Simulation summary

GGA-PBEsol run on orthorhombic cesium thallium palladium selenide (CsTlPdSe2) (No. 44) finished: electron band mass = 0.55 m0
GGA-PBEsol run on wurtzite-derived Zn2SbN3 (No. 36) (remark: doubtful: the gap is so narrow that the bands may be inverted) finished: electron band mass = 0.04 m0
r²SCAN run on monoclinic BaPbZn2Sb2F2 (No. 11), superlattice period 2 + 2 (remark: doubtful: the gap is so narrow that the bands may be inverted) finished: electron band mass = 0.33 m0
GGA-PBEsol run on monoclinic AgAlGaS3Br (No. 6), superlattice period 2 + 2 finished: electron band mass = 0.26 m0
BEEF-vdW run on InGaV2O8 (P-1), 2 + 2 superlattice (remark: doubtful) finished: electron band mass = 3.81 m0
GLLB-SC run on rhombohedral cadmium zinc sulfide (CdZn5S6) (No. 146) finished: electron band mass = 0.20 m0
GGA-PBEsol run on monoclinic Cd3Zn3S2Te4 (No. 6) (remark: doubtful: the gap is so narrow that the bands may be inverted) finished: electron band mass = 0.07 m0
mBJ run on monoclinic Ba4AgAuO4F2 (No. 12) (remark: doubtful) finished: electron band mass = 1.01 m0